Calculated properties

We ran HISS on near-interfacial V_O defect with one N atom added, a-HfO₂ on a-In₃GaZn₂O₈ (d_int = 0.0 Å (in a-HfO₂, from interface #2)) (remark: one site in one model; the glass itself may hold the carrier; a nearby site is lower; a lower state of another sort isn't counted; includes a wider rearrangement of the stack; the same calculation in HSE06 missed its lab check) and found that its defect level (+5/+4) above E_V of a-In₃GaZn₂O₈ is 0.85 eV.